Within RPA@r²SCAN, rhombohedral Li4NF in #166 is found to have a formation energy of -1.25 eV/atom.